nitrogen substituting for oxygen in amorphous indium gallium zinc oxide (In:Ga:Zn = 1:4:1), at an O site originally bonded to Ga at 1.83 Å, Ga at 1.87 Å, In at 2.25 Å | r2SCAN meta-GGA (remark: a learned potential made the glass; not checked against measurements, and a related check on crystals missed; a single hole may be bound too weakly; one site in one model) | trap depth E_c − E_t (0/+) 1.52 eV | trap depth E_c − E_t (-/0) 0.48 eV | trap level E_t − E_v (0/+) 0.56 eV | trap level E_t − E_v (-/0) 1.60 eV
nitrogen substituting for oxygen in amorphous indium gallium zinc oxide (In:Ga:Zn = 2:1:2), at an O site originally bonded to Ga at 1.90 Å, In at 2.04 Å, In at 2.11 Å | HSE06 hybrid DFT (remark: a learned potential made the glass; not checked against measurements, and a related check on crystals missed; the RPA puts such levels lower in energy; one site in one model) | trap depth E_c − E_t (-/+) 0.94 eV
interstitial O in amorphous In-Ga oxide (In:Ga = 1:2), at a site where it rests at charge 0 as a peroxide ion, with O bonded to Ga at 2.01 Å, Ga at 2.10 Å, In at 2.45 Å, and O bonded to Ga at 1.94 Å, In at 2.33 Å | HSE06 hybrid DFT (remark: a learned potential made the glass; not checked against measurements, and a related check on crystals missed; the RPA puts such levels lower in energy; one site in one model) | trap depth E_c − E_t (2-/0) 1.16 eV
one F atom replacing one O atom in a-InGaZnO4 at a reduced density of 5.53 g/cm³, at an O site originally bonded to Ga at 1.87 Å, In at 2.11 Å, In at 2.24 Å, In at 2.42 Å | HSE06 hybrid DFT (remark: a learned potential made the glass; not checked against measurements; one site in one model; includes a lasting rearrangement of the glass) | trap depth E_c − E_t (-/+) -0.94 eV